{"formula": "germanium monoselenide", "case": "2D slab, both in-plane lattice constants changed by -1.5%", "xc": "PBE", "EA [eV]": 3.38}
{"formula": "Bi2As4Se6Te3", "case": "sheet", "xc": "r2SCAN", "EA [eV]": 4.89}
{"formula": "TaReS4", "case": "2D slab", "xc": "PBEsol", "EA [eV]": 4.36}
{"formula": "BiSbTe3", "case": "sheet", "xc": "PBE+D4", "EA [eV]": 4.25}
{"formula": "molybdenum diselenide", "case": "2D slab", "xc": "r²SCAN+rVV10+SOC", "EA [eV]": 4.02}
{"formula": "CdBr2", "case": "sheet", "xc": "r2SCAN", "EA [eV]": 3.70}
{"formula": "tungsten diselenide", "case": "2D slab", "xc": "HSE06@PBE", "EA [eV]": 3.25}
{"formula": "AlBAs2", "case": "2D slab", "xc": "HSE06@PBE", "EA [eV]": 3.25}
{"formula": "SnHgSeTe", "case": "2D slab, both in-plane lattice constants changed by +2.25%", "xc": "LDA", "remark": "doubtful", "EA [eV]": 4.63}
{"formula": "GeSb2Se4", "case": "2D slab", "xc": "PBEsol", "remark": "doubtful", "EA [eV]": 4.78}
{"formula": "Bi5SbS9", "case": "2D slab, both in-plane lattice constants changed by +3%", "xc": "LAK", "EA [eV]": 5.38}
{"formula": "CoIrCl6", "case": "2D slab, both in-plane lattice constants changed by +0.75%", "xc": "PBE", "EA [eV]": 5.37}
{"formula": "AlBN2", "case": "2D slab", "xc": "HSE06@PBE", "EA [eV]": 1.68}
{"formula": "Bi2Te2Se", "case": "2D slab, both in-plane lattice constants changed by +1.6%", "xc": "SCAN", "EA [eV]": 4.77}
{"formula": "zirconium nitride chloride", "case": "2D slab, -1.5% in-plane uniaxial strain perpendicular to the shortest lattice vector", "xc": "LDA", "EA [eV]": 5.03}
{"formula": "InSbTe3", "case": "2D slab, both in-plane lattice constants changed by +1.5%", "xc": "PBEsol+D3+SOC", "remark": "doubtful", "EA [eV]": 4.60}
{"formula": "ordered Ge0.5Sn0.5SSe", "case": "2D slab", "xc": "PBEsol", "EA [eV]": 5.51}
{"formula": "tin diiodide", "case": "2D slab", "xc": "LDA", "EA [eV]": 3.98}
{"formula": "ordered Sb2Se2.5S0.5", "case": "2D slab, +0.8% in-plane uniaxial strain perpendicular to the shortest lattice vector", "xc": "PBE0@PBE", "EA [eV]": 4.20}
{"formula": "tungsten disulphide", "case": "2D slab", "xc": "PBE", "EA [eV]": 3.87}
{"formula": "O3Br", "case": "2D slab", "xc": "PBEsol", "EA [eV]": 7.19}
{"formula": "CaH2O2", "case": "2D slab, both in-plane lattice constants changed by +0.75%", "xc": "PBE", "EA [eV]": 1.23}
{"formula": "ordered GeS0.5Se0.5", "case": "2D slab, both in-plane lattice constants changed by +2%", "xc": "HSEsol", "EA [eV]": 3.35}
{"formula": "SnS", "case": "sheet", "xc": "HSE06@PBE", "EA [eV]": 2.97}